According to r2SCAN, the (100) surface of V7Ge (I4/mmm) (4.2 Å film) has a work function Φ of 4.38 eV.
At the mBEEF level, S replacing O (site 3 of 6) in BaO8V3 (No. 11) (on 1 of 32 sublattice sites) shows a total spin magnetic moment of the cell of 4 μ_B and a largest atomic spin magnetic moment of 1.009 μ_B.
At the HSEsol+SOC level, GaRhTa4 (No. 97) shows a calculated band gap of 0.00 eV.
At the SevenNet-0+D3(BJ) (machine-learned potential) level, Rb replacing Ba in BaHfO6Ti2 (No. 31) (on 1 of 4 sublattice sites) shows a substitution energy of 1.43 eV.